First-principles data

formula  space group  theory  magnetic moment per atom [μB per atom]
CsOsF6  R-3m  RS-DDH  0.38